Calculated properties

When [AuCl4]⁻(aq) (S = 0 state in square-planar geometry) is calculated with B3LYP-D4/C-PCM with no outer waters, the vibrational zero-point energy is 11.7 kJ/mol, the harmonic ν_s(Au–L) is 321 1/cm and the coordination number of the Au center is 4. We ran B3LYP-D4/C-PCM with no outer waters on [WOF6]2− in water (pentagonal bipyramidal, S = 0) and found that its vibrational zero-point energy is 40.7 kJ/mol and its coordination number of the W center is 7.